RbLaPt4 in F-43m, (100) surface by r2SCAN+rVV10 -> WF 2.3 eV
K2CdI2F2 in I4/mmm by r2SCAN meta-GGA -> largest principal effective mass of holes 14.32 mₑ, vertical energy spacing from the valence band edge to the next band below 0.00 eV, minimum CB to CB+1 separation ΔE_min around the CBM 3.06 eV, closest approach in energy of the top valence band to the next lower band around the VBM 0.00 eV
K12VO4(PO4)3 in Pm, no spin by r2SCAN meta-GGA -> E_f -2.4 eV/atom
NaHgCl3 in Pnma, (001) surface by r2SCAN+rVV10 -> E_vac − E_VBM (semilocal DFT) 7.13 eV, electron affinity (semilocal DFT) 3.96 eV
PtSnO4 in P21/c by HSE06 hybrid DFT -> computed energy gap 2.7 eV
BiBr2Cl in C2/m by HSE06+D3 -> average volume per atom 33 A^3/atom
cobalt zirconium germanide Co2ZrGe in Fm-3m by r2SCAN meta-GGA -> calculated density 8.51 g/cm^3, ΔE vs. competing phases 87 meV per atom, cohesive energy (E_coh) 5.18 eV/atom, Fermi-level density of states 0.18 per eV per atom
zircon-type YVO4 by HSE06 hybrid DFT -> computed direct band gap 4.49 eV [lab value: band gap 3.8 eV]
praseodymium nickel antimonide PrNiSb in P6_3/mmc by r2SCAN meta-GGA -> calculated density 7.69 g/cm^3, ΔE vs. competing phases 51 meV per atom, Fermi-level density of states 0.46 per eV per atom
PaOS in P4/nmm by DFT (PBE) -> average volume per atom 16 A^3/atom
Sr-Ni-Al compound SrNi4Al in Cmmm, (0 1 0) face, no spin by r2SCAN meta-GGA -> γ_surf 1.6 J/m2
NV⁻ center in diamond with Si at the cap and side sites under (+2, −2, −1.5)% strain by PBE spin-spin tensor -> axial zero-field splitting (ZFS) constant D 2904 MHz, rhombic ZFS parameter 160 MHz